crystal & system & method & remark & result \\
\hline
amorphous gallium zinc oxide with an atomic Ga:Zn ratio of 1:2 & Ga atom (bonded to 5 O; 3.73 Å from the defect) at an O vacancy (charge 0; the missing O was bonded to 2 Ga and 1 Zn; nearest metals Ga at 1.5 Å, Ga at 1.6 Å, Zn at 2.0 Å, Zn at 2.7 Å and Zn at 3.6 Å) & r2SCAN & not checked against measurements; a learned potential made the glass; with the core hole its sign may differ & ΔEB(Ga 1s, initial state) with respect to the pristine-film Ga average 0.07 eV; Ga 1s BE shift (initial state only, same atom, defective minus pristine) -0.07 eV \\
bcc Mo(110) / bcc W(110) junction & stacking listed from the bottom, up to 0.3% strain, close-packed rows aligned & r2SCAN & an idealized interface & bottom Mo net Bader charge per unit interface area 0.7 e/nm²; areal Bader charge density of the top W -0.7 e/nm² \\